Task: estimate the r²SCAN with HSE06 band edges result for a Ca interstitial (Ca_{i}) in β-Ca3N2 (Δμ at the growth limit of lowest defect ΔHf) (remark: further charges may be stable).
Answer: formation energy at the VBM for charge state +2 -0.39 eV

Q: What does r²SCAN with HSE06 band edges give for Gd on Cu's site in monoclinic Cu2GeS3 [Cc] (site 4a at 0 0.08 0, in the growth that favours it most) (remark: further charges may be stable)?
A: The formation energy at the VBM for charge state +2 is 1.75 eV.

Task: estimate the r²SCAN with HSE06 band edges result for Ba on Sr's site in Ba2SrWO6 [C2/m] (in the growth that favours it most) (remark: further charges may be stable).
Answer: formation energy at the VBM for charge state +1 -0.53 eV and formation energy at the VBM for charge state 0 0.53 eV

Q: What does r²SCAN with HSE06 band edges give for a Bi atom occupying a Pb lattice site (BiPb) in lead titanium oxide (PbTiO3) [C2/c] (Δμ at the growth limit of lowest defect ΔHf) (remark: further charges may be stable)?
A: The formation energy at the VBM for charge state +1 is -2.09 eV.

Task: estimate the r²SCAN with HSE06 band edges result for an O atom occupying a F lattice site (OF) in CuBaSeF [P4/nmm] (Δμ at the growth limit of lowest defect ΔHf).
Answer: formation energy at the VBM for charge state 0 0.66 eV and formation energy at the VBM for charge state -1 0.76 eV

Task: estimate the r²SCAN with HSE06 band edges result for antisite Ba on the Sc sublattice (BaSc) in cubic double perovskite TaScBa2O6 (Δμ at the growth limit of lowest defect ΔHf) (remark: further charges may be stable).
Answer: formation energy at the VBM for charge state -1 4.69 eV

Task: estimate the r²SCAN with HSE06 band edges result for a Mg interstitial (Mg_{i}) in magnesium zinc phosphide (Mg2ZnP2) [P3m1] (Δμ at the growth limit of lowest defect ΔHf) (remark: further charges may be stable).
Answer: formation energy at the VBM for charge state +2 0.45 eV, formation energy at the VBM for charge state +1 1.69 eV and formation energy at the VBM for charge state 0 2.79 eV

Task: estimate the r²SCAN with HSE06 band edges result for antisite O on the F sublattice (OF) in YSeO3F [P21/m] (Δμ at the growth limit of lowest defect ΔHf).
Answer: formation energy at the VBM for charge state +2 1.48 eV, formation energy at the VBM for charge state +1 1.46 eV, formation energy at the VBM for charge state 0 1.98 eV and formation energy at the VBM for charge state -1 3.53 eV

Task: estimate the r²SCAN with HSE06 band edges result for a Ba interstitial (Ba_{i}) in hexagonal Al2BaO4 [P63] (Δμ at the growth limit of lowest defect ΔHf) (remark: further charges may be stable).
Answer: formation energy at the VBM for charge state +1 -2.01 eV

Task: estimate the r²SCAN with HSE06 band edges result for a Nd interstitial (Nd_{i}) in PbFCl-type NdSF (Δμ at the growth limit of lowest defect ΔHf) (remark: further charges may be stable).
Answer: formation energy at the VBM for charge state +3 -0.09 eV

Q: What does r²SCAN with HSE06 band edges give for a Mo atom occupying a vanadium lattice site (Mo_{V}) in scandium vanadium oxide (ScVO4) [Cmcm] (Δμ at the growth limit of lowest defect ΔHf) (remark: further charges may be stable)?
A: The formation energy at the VBM for charge state +1 is -2.93 eV and the formation energy at the VBM for charge state 0 is 0.86 eV.